Calculated properties

crystal & functional & B-H distance in the transition state (breaking bond) [Å] & magnitude of the transition state's imaginary frequency (rigid slab) [cm-1] & net Bader charge on the adsorbate in the transition state [e] & zero-point correction to the forward barrier [eV] \\
\hline
BHF* dissociation to BF* + H* at the (111) surface of molybdenum & rev-vdW-DF2 & 1.71 & 396 & -0.85 & -0.08 \\